## Mn3Ge [Pm-3m], +3% strain along [001], no Poisson relaxation
DFT-LDA results
electronic density of states near the Fermi level (within about 0.2 eV): 1.222 states/eV per atom
Fermi velocity averaged over the Fermi surface: 1.779 10⁵ m/s
spin polarization P close to the Fermi level: 64.94 %
maximum site-projected spin moment: 1.596 Bohr magnetons
experimental value: unstrained Mn3Ge (hexagonal, P63/mmc): ordered moment = 2 μB (for Mn, neutron diffraction)

## TiV6Mn2 [C2/m]
r²SCAN+rVV10 results
electronic density of states near the Fermi level (within about 0.2 eV): 0.941 states/eV per atom

## PdSc2Sb3 [P-4m2], (001) in-plane biaxial strain of -1.5%
HSE06 hybrid DFT results
electronic density of states near the Fermi level (within about 0.2 eV): 0.422 states/eV per atom

## Ti3Sn [Pm-3m], +1.6% biaxial strain in the (001) plane
HSE12s results
remark: doubtful: the average over energy may be far from the value at the Fermi level itself, and can even change the other way
electronic density of states near the Fermi level (within about 0.2 eV): 0.869 states/eV per atom

## Al3Fe2 [I4/mmm]
DFT (PBEsol) results
remark: doubtful
electronic density of states near the Fermi level (within about 0.2 eV): 0.907 states/eV per atom

## Rh8V [I4/mmm], pressurized to 9 GPa
r²SCAN+SOC results
electronic density of states near the Fermi level (within about 0.2 eV): 0.980 states/eV per atom

## Pt2Ni3Co5 [Amm2], [010], [001] shear strain component = +6.75%
HSE06 hybrid DFT results
electronic density of states near the Fermi level (within about 0.2 eV): 0.298 states/eV per atom
spin polarization P close to the Fermi level: -31.03 %
maximum site-projected spin moment: 2.255 Bohr magnetons

## Mg4GaSn5 [P4/mmm], +3% uniaxial strain along [110]
DFT (PBEsol) results
electronic density of states near the Fermi level (within about 0.2 eV): 0.433 states/eV per atom
E_strained − E_unstrained: 1.415 meV atom⁻¹
uniaxial normal stress (compression negative): 0.508 GPa